Calculated properties

According to transition-state theory on HSE06-D3(BJ)//r2SCAN+rVV10, the reaction [C2F3O2]* + Hf(NMe2)4 → NMe2* + [C2F3O2]Hf(NMe2)3 (Hf(NMe2)4 = tetrakis(dimethylamido)hafnium) at a full inhibitor layer of CF3COOH (bound by CF3COOH + OH* → C2O2F3* + H2O; 3.4 per nm²) on amorphous SiO2 film surface with an areal OH density of 4.1/nm² (1.45 nm² cell, gas at 10 Pa) (remark: not checked against measurements; a higher saddle may lie on the way; from a constrained structure, not a true saddle; one patch of a glass that a learned potential made; the by-product is still bonded; the separated products may be too high; the slab has a lower form; with estimated vibrations) has a log10 of the site-normalised net rate (s⁻¹) at 150 °C, parallel reactions not considered of -3.6, a log10 of the site-normalised net rate (s⁻¹) at 250 °C, parallel reactions not considered of -3.9 and a log10 of the site-normalised net rate (s⁻¹) at 350 °C, parallel reactions not considered of -4.1.
According to r2SCAN-D4//ωB97X-D3(BJ), the gas-phase reaction Ru(cyclo[CHCHCHCHN])(EtCp) + Si(OH)4 → Ru(OSi(OH)3)(EtCp) + cyclo[CHCHCHCHNH] (second reactant: a molecular model of a silanol, in a model with no Si-H; surface modeled: silica) (remark: not checked against measurements; the new group bends back onto the metal, which a surface may not allow) has a Δ_rH(298 K) of 119.5 kJ/mol.